Computed values

| compound | system | functional | remark | QCC C_Q for Zn-67 [MHz] |
|---|---|---|---|---|
| a-InGaZnO$_4$ model prepared by cooling at 270 K/ps | Zn atom (bonded to 4 O at 1.91 to 2.03 Å), sample 6, generated by quenching, no defect introduced | HSE06 on r2SCAN geometries | such values missed their lab check; a learned potential made the glass | 14.0 |